Formula  Symmetry  System  Theory  r_min(Rh–As), charge state q = -1 [Å]  off-centre displacement of the Rh atom at charge -1 [Å]
ordered AlSb0.5As0.5  P-4m2, No. 115  rhodium replacing aluminum, alloy with an ordered atomic arrangement  r²SCAN+rVV10  2.44  0.24